Simulation summary

compound; system; method; remark; removal energy (at the easiest site found, with any ligands taken from the surface) [eV]
Br/Si(100), coverage 13.5 Br nm⁻², adsorbed on the clean p(2×2) buckled-dimer reconstruction; removal of one surface atom as SiBr4(g), 1.18 nm² cell; HSE06//r²SCAN+rVV10; "not checked against measurements; a rebuilt layer, which a real surface needn't reach; an upper bound"; 0.39